Rb4AuICl2 in P2/m was studied in r²SCAN+rVV10, where its electron band mass equals 0.77 m_0. Within r2SCAN meta-GGA, trigonal Ac3NpP2N8 in P-3m1, No. 164 is found to have an electron band mass of 3.60 m_0. rhombohedral Sr2AuP in R-3m, No. 166 was studied in r²SCAN+rVV10, where its electron band mass equals 0.28 m_0. Within r2SCAN meta-GGA, orthorhombic SrNpO3 in Imma, No. 74 is found to have an electron band mass of 3.60 m_0. Within r²SCAN+rVV10, rhombohedral PbY2Br2 in R-3m, No. 166 is found to have an electron band mass of 0.38 m_0. triclinic AgC3O2N4H3 in P-1, No. 2 was studied in r²SCAN+rVV10, where its electron band mass equals 3.20 m_0. tetragonal RbK2TcO4 in I-42m, No. 121 was studied in r2SCAN meta-GGA, where its electron band mass equals 2.10 m_0. Within r²SCAN+rVV10, monoclinic ordered LiTlSe1.5S0.5 in C2, No. 5 is found to have an electron band mass of 0.25 m_0. Within r²SCAN+rVV10, triclinic C12H17AlK4O18 in P-1, No. 2 is found to have an electron band mass of 14.00 m_0. triclinic CaCr2(P2O7)2 in P1, No. 1 was studied in r²SCAN+U, where its electron band mass equals 3.10 m_0. Within r2SCAN meta-GGA, cubic YAlF6 in Fm-3m, No. 225 is found to have an electron band mass of 0.63 m_0. Within r2SCAN meta-GGA, hexagonal CrN in P63/mmc, No. 194 is found to have an electron band mass of 1.10 m_0. orthorhombic K2UO3S in Immm, No. 71 was studied in r2SCAN meta-GGA, where its electron band mass equals 32.00 m_0. Within r2SCAN meta-GGA, trigonal LiZnAlF6 in P-31c, No. 163 is found to have an electron band mass of 0.63 m_0. rhombohedral KLi2AsBr6 in R-3, No. 148 was studied in r²SCAN+rVV10, where its electron band mass equals 3.70 m_0. Within r2SCAN meta-GGA, rhombohedral Y6CrO12 in R-3, No. 148 is found to have an electron band mass of 7.80 m_0. monoclinic BaYCo4O7 in Cc, No. 9 was studied in r²SCAN+U, where its electron band mass equals 16.00 m_0. monoclinic Ba2VBr6 in P21/c, No. 14 was studied in r²SCAN+U+rVV10, where its electron band mass equals 13.00 m_0. orthorhombic Li2CdP4O12 in Pnma, No. 62 was studied in r2SCAN meta-GGA, where its electron band mass equals 0.60 m_0. trigonal Ca2MnBr6 in P-31m, No. 162 was studied in r²SCAN+U+rVV10, where its electron band mass equals 2.40 m_0. Within r²SCAN+rVV10, trigonal RbCaScBr6 in P-31c, No. 163 is found to have an electron band mass of 32.00 m_0. Within r²SCAN+U, rhombohedral CuNi2AsO6 in R3, No. 146 is found to have an electron band mass of 9.80 m_0. Rh2Te2BrCl in Cm was studied in r²SCAN+rVV10, where its electron band mass equals 0.49 m_0. Within r2SCAN meta-GGA, Na2Cu(SeO4)2 in P-1 is found to have an electron band mass of 16.00 m_0. tetragonal ordered Rb0.5K0.5GaF4 in I-4, No. 82 was studied in r2SCAN meta-GGA, where its electron band mass equals 0.64 m_0. orthorhombic RbF3 in P212121, No. 19 was studied in r2SCAN meta-GGA, where its electron band mass equals 28.00 m_0. monoclinic AcZnSbO5 in C2/c, No. 15 was studied in r2SCAN meta-GGA, where its electron band mass equals 0.33 m_0. Within r²SCAN+rVV10, monoclinic WO(Se2O5)(SeO3) in Cc, No. 9 is found to have an electron band mass of 2.40 m_0. Within r²SCAN+rVV10, Rb2HgBrCl3 in Immm is found to have an electron band mass of 0.60 m_0. triclinic C15H15N3O2S in P-1, No. 2 was studied in r²SCAN+rVV10, where its electron band mass equals 5.60 m_0. triclinic Ca4H5Si3B5O20 in P1, No. 1 was studied in r2SCAN meta-GGA, where its electron band mass equals 0.55 m_0. Within r²SCAN+rVV10, K2Ag2ThS4 in C2/m is found to have an electron band mass of 0.77 m_0.